crystal & symmetry & system & measured & theory & result \\
\hline
WMo2N3 & Cmc2_1, orthorhombic & - & - & DFT-PBEsol & volume 9.8 Å3/atom \\
Ge3N4 & I-43d & +1.5% biaxial strain in the (111) plane & - & PW91 & calculated bandgap 1.47 eV \\
CoRu3GeSi3 & Pm & on the lattice of CoPt3GeSi3 & - & DFT-r2SCAN & density of states N(E) averaged over approximately EF ± 0.2 eV 0.834 states/eV per atom \\
rock-salt TiN & Fm-3m & +1.5% biaxial strain in the (001) plane, other dimensions held & - & AM05 & density of states N(E) averaged over approximately EF ± 0.2 eV 0.419 states/eV per atom; Fermi-surface average of vF 7.126 10⁵ m/s; strain energy per atom 9.676 meV/atom; mean in-plane stress σ∥ (positive = tensile) 10.69 GPa \\
CdHgSeTe & R3m, rhombohedral & - & - & PBE+D3(BJ) & volume 32.3 Å3/atom \\
Li6MgCl8 & Fm-3m, cubic & -0.75% biaxial strain in the (110) plane & - & DFT (LDA) & volume 16.4 Å3/atom \\
YSc2InN4 & P2/m, monoclinic & +0.75% biaxial strain in the (001) plane & - & LAK & strain energy per atom 1.761 meV/atom; mean in-plane stress σ∥ (positive = tensile) 3.200 GPa \\
Sc3CoC4 & Immm, orthorhombic & -3% uniaxial strain along [100], other dimensions held & - & DFT-r2SCAN & mean nearest-neighbour (NN) spacing 1.858 Å; minimum first-shell distance around Sc 2.332 Å; longest Sc–neighbour distance in the first coordination sphere 2.356 Å \\
GaAlO3 & - & freestanding sheet & - & DFT-PBEsol & effective mass of electrons 0.40 m_e \\
Sn2CdZnO4 & P4/mmm, tetragonal & - & - & DFT-PBE & density of states N(E) averaged over approximately EF ± 0.2 eV 0.189 states/eV per atom \\
WV2MoO10 & P-4 & - & - & DFT-r2SCAN & net magnetization 0.14 Bohr magnetons per atom \\
Mo4Te7S & Cm & - & - & r2SCAN+rVV10 & calculated bandgap 0.64 eV \\
rutile TiO2 & P4_2/mnm, tetragonal & - & formation enthalpy -912 kJ/mol (rutile, 298 K) & DFT (LDA) & formation enthalpy -3.39 eV/atom \\
SiGe & Imm2, orthorhombic & +1% biaxial strain in the (010) plane & - & GFN1-xTB (tight binding) & volume 23.5 Å3/atom \\
theta-Ni2Si & - & - & - & DFT (LDA) & density of states N(E) averaged over approximately EF ± 0.2 eV 0.552 states/eV per atom \\
LiPtAl2 & Fm-3m, cubic & - & - & DFT-PBEsol & frequency of the lowest Γ-point optical mode (negative values denote imaginary frequencies) 196.7 cm⁻¹ \\